Calculated properties

1. Σ3 (55-1)/(117)[1-10] asymmetric tilt grain boundary in fcc Cu, tension along z (GB normal) at 0 K, εxx = εyy = 0, 53-site bicrystal, min. width 2.5 Å, inter-GB distance 13 Å, ENCUT = 450 eV, εzz referred to the pure bicrystal length, σzz > 0 for tension: RPBE normal stress at 0% strain -0.2 GPa, normal stress at 3% strain 3.8 GPa, normal stress at 6% strain 6.9 GPa, normal stress at 9% strain 9.6 GPa, normal stress at 12% strain 11.8 GPa, normal stress at 12.75% strain 10.7 GPa